Crystal  System  Theory  Remark  Result
antiparallel (AP) GaSe-type InS on SnSe2, stacked AbC BaaB from bottom to top  stacking listed bottom to top, anions in uppercase, layers strained to a common in-plane lattice constant  LDA  not checked against measurements  energy relative to AbC AccA stacking 6.20 meV per unit cell; interlayer distance between facing atomic planes 2.836 Å; electrostatic potential jump from the vacuum below to the vacuum above -42.9 mV; rigid-layer shear mode frequency 16.1 cm-1; interlayer breathing mode of rigid layers 26.7 cm-1
bilayer of GaSe-type GaInS2 (S-In-Ga-S from the bottom) on SnS2 in AbC BaaB stacking  stacking listed bottom to top, anions in uppercase, layers strained to a common in-plane lattice constant  optB86b-vdW  not checked against measurements  energy relative to AbC AccA stacking 7.24 meV per unit cell; interlayer distance between facing atomic planes 3.012 Å; electrostatic potential jump from the vacuum below to the vacuum above 375.2 mV; rigid-layer shear mode frequency 15.9 cm-1; interlayer breathing mode of rigid layers 29.7 cm-1
bilayer of GaSe-type Ga2SSe (Se-Ga-Ga-S from the bottom) on HfS2 midway between AbC AccA and AbC BaaB stacking  stacking listed bottom to top, anions in uppercase, layers strained to a common in-plane lattice constant  optB86b-vdW  not checked against measurements; sensitive to the choice of valence shells  energy relative to AbC AccA stacking 18.98 meV per unit cell; interlayer distance between facing atomic planes 3.223 Å
bilayer of GaSe-type GaInSe2 (Se-Ga-In-Se from the bottom) on SnSe2 in AbC BaaB stacking  stacking listed bottom to top, anions in uppercase, layers strained to a common in-plane lattice constant  optB86b-vdW  not checked against measurements; sensitive to the choice of valence shells  energy relative to AbC AccA stacking 4.38 meV per unit cell; interlayer distance between facing atomic planes 3.072 Å
bilayer of GaSe-type Ga2SSe (Se-Ga-Ga-S from the bottom) on ZrS2 with its upper layer shifted 5/12 of the cell's long diagonal from AbC CbbC stacking  letters from the bottom, anions uppercase, strained to a common lattice, AbC AccA reached at 1/3  r2SCAN+rVV10  not checked against measurements  energy relative to AbC AccA stacking 9.12 meV per unit cell; interlayer distance between facing atomic planes 3.206 Å; electrostatic potential jump from the vacuum below to the vacuum above -137.7 mV
bilayer of GaSe-type Ga2SSe (Se-Ga-Ga-S from the bottom) on SnS2 in AbC BaaB stacking  stacking listed bottom to top, anions in uppercase, layers strained to a common in-plane lattice constant  HSE06-D3(BJ) on r2SCAN+rVV10 geometries  not checked against measurements; sensitive to the layer spacing, which this method didn't relax  energy relative to AbC AccA stacking 8.42 meV per unit cell
bilayer of GaSe-type GaInSe2 (Se-Ga-In-Se from the bottom) on ZrSe2 midway between AbC AccA and AbC BaaB stacking  stacking listed bottom to top, anions in uppercase, layers strained to a common in-plane lattice constant  rev-vdW-DF2  not checked against measurements; sensitive to the choice of valence shells  energy relative to AbC AccA stacking 21.84 meV per unit cell; interlayer distance between facing atomic planes 3.220 Å